DFT results

| Crystal | Symmetry | System | Functional | Remark | Result |
|---|---|---|---|---|---|
| aqueous conversion of [Co(C2H3O2)(OH)(H2O)4] (octahedral, quartet, ligand bound by 1 carboxyl O) to [Co(C2H3O2)(OH)(H2O)2] (trigonal bipyramidal, quartet, ligand bound by 2 carboxyl O) | - | balanced by liquid water; ligand, in any protonation state: acetate | r2SCAN-D4/SMD//B3LYP-D4 with no outer waters | not checked against measurements | standard Gibbs energy change at 25 °C -1.4 kJ/mol |
| low-density amorphous InGaZnO4 (5.53 g/cm³) | - | In atom (with a share of the trapped electrons; neighbours O at 2.07, 2.19 and 2.23 Å; nearest metal In at 2.93 Å; 2.23 Å from the defect) at an O vacancy holding one H (charge -1; as H on metal; the missing O was bonded to 3 In and 1 Ga; nearest metals Ga at 2.0 Å, In at 2.2 Å, In at 2.3 Å, In at 2.7 Å and In at 3.0 Å) | r²SCAN | such values missed their lab check, which had only other elements; a learned potential made the glass; metals trap two of the electrons, and in HSE06 such forms are almost never as stable as charge +1 | quadrupole coupling C_Q of ¹¹⁵In -383 MHz; field-gradient asymmetry η 0.37 |
| bare (100) face of TiN | - | surface Ti atom (bonded to 5 N, and to N of the adsorbate; level with the adsorbate-free surface's top heavy atom; one of 3 alike) beside intact adsorbed ZrCp(NMe2)3, areal coverage of 0.86 per square nanometer | PBEsol ΔSCF on r2SCAN+rVV10 geometries | its lab check passed, but had no case like this | core-level Ti 2p3/2 binding-energy shift (relative to the substrate's own line) 0.15 eV |
| β-Si3N4 | P63/m | Nb on Si's site, charge +1, no free-carrier scattering, 1e20 defects/cm³ | PBEsol (partly with r2SCAN force constants) + T-matrix and Boltzmann transport | the same calculation in r2SCAN missed its lab check on dopants that give free carriers; this method makes the pure crystal's conductivity far too high | mean phonon-defect scattering rate from the mass change alone (2 THz) 1.0 ns⁻¹; mean phonon-defect scattering rate from the mass change alone (3 THz) 8.3 ns⁻¹; mean phonon-defect scattering rate from the mass change alone (4 THz) 29 ns⁻¹; mean phonon-defect scattering rate from the mass change alone (6 THz) 140 ns⁻¹; mean phonon-defect scattering rate from the mass change alone (8 THz) 76 ns⁻¹; mean phonon-defect scattering rate from the mass change alone (12 THz) 56 ns⁻¹ |
| cubic rhodium monosilicide | P213, cubic | Si randomly substituted for Rh, 6.2 defects per 100 lattice sites, i.e. 12% of the Rh sublattice | r2SCAN on PBEsol geometries | the lattice partly rebuilt itself on relaxing; a cell changed shape, which a film might not allow; not fully relaxed | density of states at the Fermi level 0.29 states/(eV atom) |
| cluster of 3 Ir atoms on adsorbate-free Si(100) in the p(2×2) buckled-dimer reconstruction | - | putative ground state, reactive adsorption included | rev-vdW-DF2 | the same calculation in r2SCAN+rVV10 missed its lab check; an atom lies within the surface; it reacts with the surface, and a lower structure may well be missing | energy per atom relative to the bulk metal 0.08 eV; binding energy per atom against free atoms (positive if bound) 7.63 eV |
| isolated slab with 6 metal-atom layers built from bulk P42/nmc HfO2 in the (110) orientation | - | planes indexed in a 3.6 × 3.6 × 5.2 Å lattice, (1×2) surface mesh, bare surfaces, constrained to retain its symmetry | r2SCAN+rVV10 | not checked against measurements; keeps its phase only while its symmetry is held | mean bond length of O bound to 2 cations (at the surface) 1.97 Å; mean Bader charge of O bound to 2 cations (at the surface) -1.23 e; mean bond length of O bound to 4 cations (at the surface) 2.24 Å; mean Bader charge of O bound to 4 cations (at the surface) -1.37 e |
| cyclo[C(CH)CCHCHCH]* → cyclo[C(CH)CCCHCH]* + H* on Si-terminated PtSi(011) (b < a < c) | - | - | RPBE//rev-vdW-DF2 | not checked against measurements | reaction energy (each species adsorbed separately) 1.01 eV |
| [Mg(H2PO4)(H2O)5]⁺(aq) | - | octahedral, singlet, ligand bound by 1 phosphoryl O, protonated at phosphoryl O ×2; ligand, in any protonation state: phosphate | ωB97M-V/SMD//B3LYP-D4 with 12 explicit outer waters | - | total intrinsic atomic orbital charge on the outer waters 0.39 e |
| isolated Cl⁰–Cd⁰ atom pair | - | lowest-energy electronic solution found | scalar-relativistic r2SCAN | - | highest occupied orbital energy (1.3 Å apart) -4.11 eV; highest occupied orbital energy (1.4 Å apart) -4.31 eV; highest occupied orbital energy (1.5 Å apart) -4.51 eV; highest occupied orbital energy (1.6 Å apart) -4.70 eV; highest occupied orbital energy (1.8 Å apart) -5.06 eV; highest occupied orbital energy (2 Å apart) -5.40 eV |
| unsupported (111) nanosheet of 3 cation layers taken from the cubic P-43m polymorph of ZrO2 | - | unpassivated, symmetry enforced | r2SCAN+rVV10 | not checked against measurements; keeps its phase only while its symmetry is held | surface stress along the cell's 7.22 Å edge (positive if tensile) 5.34 N/m; surface stress perpendicular to the cell's 7.22 Å edge (positive if tensile) 5.34 N/m; magnitude of the shear surface stress along the cell's 7.22 Å edge 0.00 N/m |
| cubic germanium | Fd-3m, cubic | primary Ge recoil, E_PKA = 11.9 eV, single run, coordination 4 Ge, 144-atom box, 0 K, recoil angle ≈3° to [111] and 3° to a PKA-to-neighbor bond vector, impact parameter b = 0.1 Å for Ge 2.5 Å ahead | PBEsol on r2SCAN geometries | not checked against measurements | potential energy over the perfect crystal's (at the trajectory's highest frame) 7.90 eV |
| Sc-substituted wurtzite GaN (25% cation-site substitution) | - | zero pressure, one Ga36Sc12N48 SQS | LDA | not checked against measurements | electromechanical coupling kt² 7.5 % |
| gas-phase dissociative electron attachment e⁻ + ZrCp(OH)2 → Zr(OH)2⁻ + Cp | - | - | ωB97M-V//ωB97X-D3(BJ) | not checked against measurements | thermochemical threshold energy at 0 K 4.01 eV |
| RuBr⁻ + Br dissociation channel of electron attachment to an isolated RuBr2 molecule | - | - | PBE0-D3(BJ)//ωB97X-D3(BJ) | not checked against measurements | thermochemical threshold energy at 0 K 2.03 eV |
| the reaction AlH3(N(CH3)3)* → AlH2(N(CH3)3)* + H* on Al-terminated θ-CuAl2(001) precovered with 2.2 acac per nm² | - | 1.83 nm² cell, acac: acetylacetonate | r2SCAN+rVV10//rev-vdW-DF2 | the same calculation in rev-vdW-DF2 missed its lab check on clean surfaces' barriers; the surface itself rearranges; the layer rearranges into a higher form than its reference, and a lower one may exist; the layer has a lower arrangement that the search missed; the barrier may be too high, as the path starts above the reactants' lowest state | activation barrier from the adsorbed reactant 1.19 eV |